First-principles data

When Si adatom on free-standing monolayer phosphorene is calculated with dielectric-dependent range-separated hybrid r2SCAN, the stable charge state at midgap Fermi level is 0.00 e, the largest stable q (signed) is 1 e and the most negative thermodynamically stable charge is 0.00 e. We ran optB88-vdW on rev-vdW-DF2 geometries on an ordered monolayer of the amine C18H39N (R-NH2 → RNH2*, R = octadecyl) on unfunctionalized GaN(10-10) (2.43 molecules per nm², 2 per cell) (remark: this kind of calculation missed its lab check; such changes were mostly too negative; protons moved, so the layer isn't quite the equation's product) and found that its coating-induced vacuum level shift without band bending is -0.53 eV.